| Crystal | System | Functional | Remark | Result |
|---|---|---|---|---|
| W(OH)(g) + e⁻ → W(g) + OH⁻(g) | - | B2GP-PLYP-D3(BJ)//ωB97X-D3(BJ) | not checked against measurements; includes a large, rough spin-orbit shift; a ground state's spin is unsure | 0 K thermochemical threshold energy 2.90 eV |
| Si(OEt)4 adsorbed on Si(100)-(2×1), with one OH and one H on each dimer, and every OH on the same side of the row | coverage 0.85 per nm², intact | r²SCAN+rVV10 | not checked against measurements | adsorption energy, defined as E(adsorbate/surface) − E(surface) − E(free adsorbate) -0.97 eV |
| a-InGaO (In:Ga = 3:1) | O atom (bonded to 3 In at 2.01 to 2.11 Å), defect-free, quenched sample 2 | LAK on r²SCAN geometries | such values missed their lab check; a learned potential made the glass; the sign means little, as η is near 1 | nuclear quadrupole coupling constant C_Q of ¹⁷O -4.18 MHz |
| SiI₄* → SiI₃* + I* on Si-terminated TiSi(210) (b < c < a) | - | r²SCAN+rVV10//rev-vdW-DF2 | the same calculation in rev-vdW-DF2 missed its lab check; it probably has a faster way to split | E_TS − E(gas-phase reactant) -2.56 eV |
| the gas-phase dissociative ionization e⁻ + BH2(NEtMe) → BH(NEtMe)⁺ + H + 2 e⁻ | - | CCSD(T)//ωB97X-D3(BJ) | not checked against measurements | 0 K thermochemical threshold energy 10.74 eV |
| wurtzite Al0.67Sc0.33N with B on 16.7% of the cation sites | (0001) film at -2% biaxial strain, one quasi-random Al24Sc16B8N48 cell, single domain | LDA | the same calculation in r2SCAN+rVV10 missed its lab check | substrate-clamped piezoelectric constant d33,f in the out-of-plane direction 9.16 pm/V |
| dissociation of ReO₂F₃⁻ into ReO₂F₂⁻ and F in the gas phase | - | ωB97M-V//ωB97X-D3(BJ) | not checked against measurements | D(0 K) 4.45 eV |
| aqueous conversion of [Zr(H3SiO4)2(OH)2(H2O)3] (pentagonal bipyramidal, singlet, ligand bound by 2 O, protonated at O ×6) to [Zr(H3SiO4)2(OH)2(H2O)2] (octahedral, singlet, ligand bound by 2 O, protonated at O ×6) | balanced by liquid water; ligand, in any protonation state: silicate | ωB97M-V/SMD//B3LYP-D4 with no outer waters | not checked against measurements | standard free energy change ΔG° at 25 °C -19.5 kJ mol⁻¹ |